Computed values

| compound | system | functional | remark | computed mean energy of the majority-spin Bi p level in the gap (above the valence band edge) [eV] | computed bottom of the majority-spin Bi p level in the gap (above the valence band edge) [eV] | computed top of the majority-spin Bi p level in the gap (above the valence band edge) [eV] | filling of the majority-spin Bi p level in the gap [%] | share on Bi of the majority-spin Bi p level in the gap [%] |
|---|---|---|---|---|---|---|---|---|
| Bi-doped 4H-SiC (P6₃mc, 1.3×10²¹ cm⁻³, 2.78% of C sites substituted) | neutral dopant in a periodic supercell, hexagonal site with 4 Si neighbors, undoped r2SCAN lattice parameters, 3m site symmetry, without SOC | LAK on r2SCAN geometries | not checked against measurements; another form is close in energy, and other methods may prefer it; its carriers are neither clearly free nor bound; the valence band edge is ill-defined | 0.35 | -0.32 | 1.00 | 100 | 30 |